First-principles data

When intermetallic Co2Pt3 (P4132) is calculated with DFT (r2SCAN), the bulk modulus B is 234 GPa.